First-principles data

transition-state theory on r2SCAN+rVV10 predicts that the reaction Cr(CO)6 → Cr(CO)5* + CO (neutral ligand's displacement) on hydroxylated α-Al2O3(0001), with 15.3 bridging OH per nm² (1.37 nm² cell) (remark: not checked against measurements; the saddle may be that of another motion) has a log10 of the rate of crossing the barrier in s⁻¹ (from the gas at 1 Torr, per free site, 100 °C) of -14.6, a log10 of the rate of crossing the barrier in s⁻¹ (from the gas at 1 Torr, per free site, 200 °C) of -11.0, a log10 of the rate of crossing the barrier in s⁻¹ (from the gas at 1 Torr, per free site, 300 °C) of -8.7, a log10 of the rate of crossing the barrier in s⁻¹ (from the gas at 1 Torr, per free site, 400 °C) of -7.0, a log10 of the rate constant of crossing the barrier in s⁻¹ (from the adsorbed state, 100 °C) of -8.2 and a log10 of the rate constant of crossing the barrier in s⁻¹ (from the adsorbed state, 200 °C) of -3.5.
ωB97M-V/SMD//B3LYP-D4 predicts that the transition state in the aqueous cleavage of the Ta-N bond of TaO(OH)2-NHTaO(OH)2 (a cluster model of the oxidised surface of a nitride of Ta) by acid hydrolysis with H3O⁺ (3 further explicit waters, etchant at 1 mol/L, hydrolysis; at this point: Ta-N breaks) has a Ta-N Wiberg bond order (bond to the leaving group) of 0.07.
ωB97X-D3(BJ) gives the gas-phase abstraction SiF4 + SiCl3 → SiF3 + SiCl3F a Si-F distance (new bond in the second product) of 1.58 Å, a Si-F Mayer bond order (new bond in the second product) of 1.18 and a Hirshfeld charge on the Si in the second product of 0.42 e.
PBEsol on r2SCAN geometries predicts that Cd hopping between interstitial positions in orthorhombic titanium monosilicide [Pnma, no. 62] (axes b < c < a) (remark: not checked against measurements) has a migration barrier (in all three dimensions) of 2.31 eV, a solution energy at the highest saddle (against bulk Cd) of 7.90 eV, an energy of the true interstitial above the lowest form, where it takes a host atom's site of 0.98 eV and a migration barrier as a true interstitial, never resting on a host atom's site of 1.37 eV.
LAK on r2SCAN geometries gives the nearest metal to an H on metal at interstitial H (charge -1) in amorphous InGaZnO_x (In/Ga/Zn molar ratio 5/1/3) (remark: such values missed their lab check, which had only other elements; a learned potential made the glass; some sites include a lasting rearrangement of the glass; most sites probably have a lower form) a size of the quadrupole coupling C_Q of ¹¹⁵In (mean over 13 sites where that is In) of 219 MHz, a size of the quadrupole coupling C_Q of ¹¹⁵In (lowest of 13 sites where that is In) of 112 MHz, a size of the quadrupole coupling C_Q of ¹¹⁵In (highest of 13 sites where that is In) of 358 MHz, a scatter (1σ) of the size of the quadrupole coupling C_Q of ¹¹⁵In (over 13 sites where that is In) of 83 MHz, a size of the quadrupole coupling C_Q of ¹¹⁵In (mean over the 3 sites where it's bonded to 4 O and 1 H) of 229 MHz and a size of the quadrupole coupling C_Q of ¹¹⁵In (mean over the 8 sites where it's bonded to 5 O and 1 H) of 217 MHz.
optB88-vdW//rev-vdW-DF2 predicts that the surface reaction BH<sub>3</sub>* → BH<sub>2</sub>* + H* over Rh(111) in the presence of 1.9 adsorbed acac groups per nm² (1.57 nm² cell, acac: acetylacetonate) (remark: the same calculation in rev-vdW-DF2 missed its lab check on clean surfaces' barriers; any barrier to entering the layer is left out) has an energy of the transition state relative to the gas-phase reactant of -2.26 eV.
TASK gives interstitial O near the interface of amorphous HfO2 on amorphous InGaZnO4 (0.8 Å into the amorphous HfO2 from interface 2, bonded to 1 Hf + 1 In + 1 O at charge 0, bonded to 3 Hf + 1 In at charge -2) (remark: one site in one model; not converged with the cell's size; the same calculation in HSE06 missed its lab check) a transition level above valence band of amorphous InGaZnO4 (0/-2) of 1.25 eV.
r2SCAN+rVV10//rev-vdW-DF2 gives HI adsorbed on Ir(111) precovered with 5.8 I per nm² (1.03 nm² cell) (remark: the same calculation in rev-vdW-DF2 missed its lab check on clean surfaces) an adsorption energy (negative if bound) of -0.91 eV.
rev-vdW-DF2 predicts that the reaction AlI3* → AlI2* + I* on Al/Ni-terminated NiAl(110) precovered with 3.7 (Cp) per nm² (1.64 nm² cell) (remark: this method missed its lab check on clean surfaces' barriers; an adsorbed state may be short-lived; it may split as it lands; the barrier may be too high, as the path starts above the reactants' lowest state; the saddle has no imaginary mode on a rigid slab) has an activation barrier from the adsorbed reactant of 1.57 eV.
r2SCAN ΔSCF on HSE06 geometries predicts that a Si atom (bonded to 4 N at 1.70 to 1.78 Å; 3.4 Å from the defect's centre; 3.2 Å into the amorphous Si3N4 from the interface at the N face (000-1) of GaN) at an N vacancy (charge +1; 4.0 Å into the amorphous Si3N4 from the interface at the N face (000-1) of GaN) in a stack of GaN with Si<sub>3</sub>N<sub>4</sub> films on its polar faces (remark: atoms' shifts narrowly missed their lab check; one small model of the interface; the frozen core made Si's shifts 12% too large in test molecules) has a core-level Si 2p binding-energy shift (relative to the mean line inside the amorphous Si3N4 without the defect) of 0.35 eV.
HSE06 on r2SCAN geometries gives Pb substituting for Si at an undissociated screw dislocation in cubic silicon [Fd-3m, no. 227] (Burgers vector 1/2⟨110⟩, line along ⟨110⟩, core structure: glide set, reconstructed with a double period, one defect per 15.4 Å of line) (remark: not checked against measurements) a most stable charge state (at the core, Fermi level at mid-gap) of 0.00 e and a most stable charge state (in the bulk, Fermi level at mid-gap) of 0.00 e.
PBEsol on HSE06 geometries gives Ir on Sn's site in rutile SnO2 [P42/mnm] (charge +1, spin 1, about D2h symmetry, nucleus: Sn with 6 O at 2.06 to 2.12 Å, 3.73 Å from the atom with the most spin, mean of 4 alike) a net spin on the atom (in its Voronoi cell) of 0.000 electrons.
collision-limit rate theory on CCSD(T)//ωB97X-D3(BJ) gives the reaction of Sc(NH<sub>2</sub>)Cl<sub>2</sub> with NH<sub>3</sub> to form Sc(NH<sub>2</sub>)<sub>2</sub>Cl and HCl in the gas phase (remark: the same calculation in ωB97M-V missed its lab check on rates; no saddle was found, and the real rate may be far lower; the pair may be trapped as a complex) a log10 of an upper bound on the rate constant in cm³ molecule⁻¹ s⁻¹ (100 °C, high-pressure limit) of -24.2, a log10 of an upper bound on the rate constant in cm³ molecule⁻¹ s⁻¹ (200 °C, high-pressure limit) of -21.0, a log10 of an upper bound on the rate constant in cm³ molecule⁻¹ s⁻¹ (300 °C, high-pressure limit) of -18.8 and a log10 of an upper bound on the rate constant in cm³ molecule⁻¹ s⁻¹ (400 °C, high-pressure limit) of -17.3.
r2SCAN meta-GGA gives a dangling bond on an N atom bonded to three Ga, near the Al<sub>2</sub>O<sub>3</sub>–GaN(0001) interface (1.0 Å into the GaN from interface 2, the N face, (000-1), of GaN against Al2O3, total charge 0, reaction: N-H + H′2 → N-H′ + HH′) (remark: one path at one site in one model; not checked against measurements) an energy of the initial state relative to the neutral passivated site alone and H2 in the gas of 0.76 eV, an energy of the transition state relative to the neutral passivated site alone and H2 in the gas of 3.88 eV and an energy of the final state relative to the neutral passivated site alone and H2 in the gas of 0.76 eV.
r2SCAN+rVV10 predicts that the etch step (*N)2(*NH)Ti(NH2) + HCl(g) → (*N)2(*NH)TiCl + NH3(g) (HCl replacing NH2; Ti in place of the reacting Si atom) on β-Si<sub>3</sub>N<sub>4</sub>(0001) with NH<sub>2</sub> and NH coverages of 6.0 and 6.0 nm⁻² (1.50 nm² cell) (remark: not checked against measurements) has a reaction energy (from the separated reactants to the separated products) of -1.35 eV, a reaction energy (from the separated reactants to the adsorbed products, before desorption) of -1.52 eV and a desorption energy of the gaseous product of 0.17 eV.
HSE06 on r2SCAN geometries predicts that an O atom (bonded to 3 In and 1 Zn; 2.94 Å from the defect) at an O vacancy with one H 2.0 Å away (charge -1; as H on metal; the missing O was bonded to 3 In and 1 Ga; the metals nearest to the vacant site are Ga at 1.8 Å, In at 1.8 Å, In at 2.2 Å, In at 2.4 Å and Ga at 3.8 Å) in amorphous In-Ga-Zn oxide (In:Ga:Zn = 3:2:1) (remark: such values missed their lab check; a learned potential made the glass; it may ionize in a larger cell; metals trap two of the electrons, and in HSE06 such forms are almost never as stable as charge +1) has a quadrupole coupling C_Q of ¹⁷O of 4.05 MHz.